Computed values

CdZn3Te4 (space group Cm), (010) surface, 8.7 Å film by DFT-PBEsol -> specific surface energy 0.3 J m-2
ScGeSe (space group P4/nmm), (100) surface, 11.0 Å film by hybrid DFT (HSE06) (remark: doubtful: it includes the strain energy of another functional's geometry) -> specific surface energy 1.1 J m-2
Rb2AsOF5 (space group I4mm), (100)-oriented surface, thickness t = 11.8 Å by hybrid DFT (HSE06) -> specific surface energy 0.1 J m-2
BaMoF6 (space group R-3m), (11-20)-oriented surface, thickness t = 3.7 Å by PET-OMat-S (machine-learned potential) -> specific surface energy 0.2 J m-2
SrPd2P4 (space group I4/mmm), (100)-oriented surface, thickness t = 13.8 Å by mBEEF (remark: doubtful: it includes the strain energy of another functional's geometry) -> specific surface energy 0.4 J m-2
TlMnSbI6 (space group P312), (11-20)-oriented surface, thickness t = 3.8 Å by DFT-PBEsol -> specific surface energy 0.1 J m-2
Rh2Al3 (space group P-3m1), (0001)-oriented surface, thickness t = 10.2 Å by HISS (remark: doubtful: it includes the strain energy of another functional's geometry) -> specific surface energy 1.6 J m-2
Hf3MoRu2 (space group P4/mmm), (110)-oriented surface, thickness t = 11.4 Å by DFT-PBEsol -> specific surface energy 2.5 J m-2
RuNi4Al5 (space group P4/mmm), (110) surface, 6.2 Å film by MACE-MPA-0 (machine-learned potential) -> specific surface energy 1.7 J m-2
Ge5S2Se2Te (space group R3m), (11-20)-oriented surface, thickness t = 3.9 Å by PET-OMat-S (machine-learned potential) -> specific surface energy 0.1 J m-2
W5Mo (space group C2/m), (110) surface, 6.0 Å film by DFT (r2SCAN) -> specific surface energy 4.1 J m-2
La3Ni4Si2 (space group C2/m), (010)-oriented surface, thickness t = 8.0 Å by DFT-PBEsol -> specific surface energy 1.5 J m-2
LaRu2GeSi (space group I4mm), (100)-oriented surface, thickness t = 8.5 Å by hybrid DFT (HSE06) (remark: doubtful: it includes the strain energy of another functional's geometry) -> specific surface energy 2.1 J m-2
Hf4CoAg (space group P4/mmm), (110)-oriented surface, thickness t = 8.9 Å by mBEEF (remark: doubtful: it includes the strain energy of another functional's geometry) -> specific surface energy 1.9 J m-2
MoSi2O6 (space group C2/c), (001)-oriented surface, thickness t = 4.9 Å by hybrid DFT (HSE06) -> specific surface energy 1.7 J m-2
Sc4CP2 (space group Pbam), (010) surface, 15.5 Å film by r2SCAN+D3(BJ) -> specific surface energy 2.0 J m-2
K2ZnF4 (space group I4/mmm), (001)-oriented surface, thickness t = 13.0 Å by hybrid DFT (HSE06) -> specific surface energy 0.2 J m-2
Au4Cu (space group I4/m), (100)-oriented surface, thickness t = 6.4 Å by vdW-DF-cx (remark: doubtful: it includes the strain energy of another functional's geometry) -> specific surface energy 1.8 J m-2; vs observed: Cu0.2Au0.8 (alloy): mean surface energy = 1.14 J/m² (1123 K)
CoSn4 (space group Ccce), (010) surface, 11.5 Å film by PET-OMat-S (machine-learned potential) -> specific surface energy 0.4 J m-2
ZrPd2Si2 (space group Cmc2_1), (010)-oriented surface, thickness t = 5.6 Å by hybrid DFT (HSE06) (remark: doubtful: it includes the strain energy of another functional's geometry) -> specific surface energy 1.9 J m-2
TiWN2 (space group P3m1), (11-20) surface, 6.1 Å film by DFT (r2SCAN) -> specific surface energy 1.4 J m-2
In4PAs3 (space group R-3m), (11-20)-oriented surface, thickness t = 9.9 Å by DFT (r2SCAN) -> specific surface energy 0.6 J m-2
CaPt4Ge2 (space group P4_2/mnm), (001)-oriented surface, thickness t = 7.9 Å by DFT (r2SCAN) -> specific surface energy 1.4 J m-2
Y3NiIn5 (space group P-62m), (10-10)-oriented surface, thickness t = 12.8 Å by HSEsol (remark: doubtful: it includes the strain energy of another functional's geometry) -> specific surface energy 1.1 J m-2
TlNi3O6 (space group C2/m), (010)-oriented surface, thickness t = 12.7 Å by DFT-PBEsol -> specific surface energy 1.1 J m-2
WRh3 (space group I4/mmm), (100)-oriented surface, thickness t = 7.6 Å by SOGGA (remark: doubtful: it includes the strain energy of another functional's geometry) -> specific surface energy 3.2 J m-2
Ga5P4As (space group I-4m2), (100)-oriented surface, thickness t = 5.8 Å by MACE-MPA-0 (machine-learned potential) -> specific surface energy 0.7 J m-2
GdZnPO (space group R-3m), (11-20)-oriented surface, thickness t = 7.8 Å by MACE-MPA-0 (machine-learned potential) -> specific surface energy 1.0 J m-2
CmCl3 (space group P6_3/m), (0001)-oriented surface, thickness t = 10.3 Å by HISS (remark: doubtful: it includes the strain energy of another functional's geometry) -> specific surface energy 0.4 J m-2
Ti5MoZn4 (space group P4/mmm), (110)-oriented surface, thickness t = 6.7 Å by DFT (r2SCAN) -> specific surface energy 2.1 J m-2
Mg5La6Ag (space group Cmmm), (010) surface, 16.5 Å film by PET-OMAD-S (machine-learned potential) -> specific surface energy 0.6 J m-2
TaNi3 (space group P63/mmc), (0001) surface, 8.5 Å film by optB86b-vdW (remark: doubtful: it includes the strain energy of another functional's geometry) -> specific surface energy 2.5 J m-2